First-principles data

| Crystal | Symmetry | System | Theory | Net spin on the atom (in its Voronoi cell) [electrons] | Net s spin on the atom (in its PAW sphere) [electrons] | Net p spin on the atom (in its PAW sphere) [electrons] | Net d spin on the atom (in its PAW sphere) [electrons] |
|---|---|---|---|---|---|---|---|
| zinc-blende SiGe | F-43m | vacancy of Ge next to interstitial F, an ordered alloy, charge -1, spin 1, about Cs symmetry, nucleus: Si with 4 Ge at 2.40 to 2.42 Å, 2.42 Å from the atom with the most spin, mean of 2 alike, the lower in isotropic coupling's size of 2 such | HSE06 | 0.052 | 0.003 | 0.013 | 0.003 |